uncovered (110) face of molybdenum, surface Mo atom (bonded to 10 Mo, and to C and O of the adsorbate; 0.1 Å above the adsorbate-free surface's top heavy atom) beside reacted COS (split into CO (on Mo) and S (on Mo)), adsorbed at a surface density of 0.89 × 10¹⁴ per cm² by r2SCAN+rVV10 (remark: other products may be lower) => d_min(Mo–Mo) 2.69 Å, maximum Mo–Mo bond length 3.14 Å, Mo–C bond length to the adsorbate 2.23 Å, Mo–O bond length to the adsorbate 2.29 Å